DFT results

cesium tantalum niobium sulfide (Cs₆TaNbS₈) (space group P4̄3m, cubic)
functional: HSE06
calculated direct band gap: 3.506 eV
median photon energy of the optical transitions: 7.415 eV

hafnium rhodium silver silicide (HfRh₄Ag₂Si) (space group P4/mmm, tetragonal), same cell size and shape as HfRh₄Zn₂Si
functional: r2SCAN+SOC
density of states within about 0.2 eV of the Fermi energy: 0.512 states/eV per atom